Computed values

Compound	Space group	Case	Method	Remark	σ_uniaxial (tensile > 0) [GPa]
LuF3 (lutetium fluoride)	P-3c1, No. 165	+3.6% strain along the [0001] axis, no transverse cell relaxation	PBEsol	-	8.298
Ag	Fm-3m	+3.6% uniaxial strain along [110]	LDA	-	3.327
ordered In0.5Ga1.5O3	R3, No. 146	under uniaxial strain of -1.2% in the [0001] direction	GFN1-xTB (tight binding)	-	-1.823
CdSiSe2	P-6m2, No. 187	-3% strain along the [0001] axis, no transverse cell relaxation	rev-vdW-DF2	-	-2.663
Nb4C3Si	P63/mmc	-1% uniaxial strain along [0001]	PBEsol	-	-1.975
La2FeAlO6	R-3, No. 148	-4.5% strain along the [0001] axis, no transverse cell relaxation	PBEsol	-	-18.57
O3-sodium cobalt oxide	-	under uniaxial strain of +0.8% in the [1-100] direction	r²SCAN	-	2.504
ordered CsSn0.5Ge0.5I3	P4/m, No. 83	under uniaxial strain of -3% in the [001] direction	PBE	-	-1.037
Ti3AlN	Pm-3m	+3% uniaxial strain along [110], other dimensions held	PBEsol	-	6.018
α-gallium nitride	-	under uniaxial strain of -0.5% in the [0001] direction	PBEsol	doubtful	-1.572
Pd3AuCu4	Pmm2, No. 25	under uniaxial strain of -2% in the [001] direction	PBEsol	doubtful	-3.655
ordered W0.4Mo0.6N	P-6m2, No. 187	under uniaxial strain of +2.4% in the [0001] direction	PBE	-	13.35
LaYAl2O6	R32, No. 155	under uniaxial strain of +2.4% in the [11-20] direction	PBEsol	-	6.976
Y2Pd2Pb	P4/mbm, No. 127	under uniaxial strain of +0.5% in the [001] direction	PBEsol	-	0.385
Sc2AlN3	C2/m, No. 12	-4.5% strain along the [100] axis, no transverse cell relaxation	PBEsol	-	-23.22
Ag3Cu9Sn4	Pm	+1.5% uniaxial strain along [001]	RPBE	-	1.006
ordered Ge0.625Sn0.375	P3m1, No. 156	under uniaxial strain of -1.2% in the [0001] direction	PBE	-	-1.214
CoCu	P-6m2	+2% uniaxial strain along [11-20], other dimensions held	PBEsol	doubtful	6.088
In5GaSb6	Pm	-1.2% uniaxial strain along [010]	PBEsol	-	-0.511
Fe2Si3	P-4c2, No. 116	+1.5% strain along the [100] axis, no transverse cell relaxation	PBEsol	-	4.404
stannite Cu2HgSiTe4	I-42m, No. 121	+1.5% strain along the [110] axis, no transverse cell relaxation	PBE	doubtful	1.059
ordered In0.4Ga0.4Al0.2As	Cm, No. 8	under uniaxial strain of +1% in the [001] direction	GFN1-xTB (tight binding)	-	0.452
HgBa2CuO4	P4/mmm	+1% uniaxial strain along [100]	PBEsol	doubtful	1.010
Cu3Sn	P63/mmc	+1.5% uniaxial strain along [1-100]	PBEsol	-	0.973
ordered InGa0.5Al0.5O3	P-6m2, No. 187	+3% strain along the [11-20] axis, no transverse cell relaxation	LDA	-	8.583
Sn2CSi5	Cmm2, No. 35	-3% strain along the [100] axis, no transverse cell relaxation	WC	-	-4.365
Cr3O	P-31c	+2.4% uniaxial strain along [0001], other dimensions held	PBEsol	doubtful	8.199
BiCuSeO	P4/nmm, No. 129	under uniaxial strain of +0.8% in the [100] direction	PBE	doubtful	0.835
beta-silicon nitride	P6_3/m, No. 176	under uniaxial strain of +3% in the [11-20] direction	PBE	-	9.579
RuGe	Pm-3m, No. 221	+2.4% strain along the [001] axis, no transverse cell relaxation	PBE	-	8.242
ordered Hf0.5Ti0.5O2	P2_1, No. 4	+3% strain along the [001] axis, no transverse cell relaxation	r²SCAN	-	8.904
ScIn3O6	R3, No. 146	-3% strain along the [0001] axis, no transverse cell relaxation	PBEsol	-	-6.724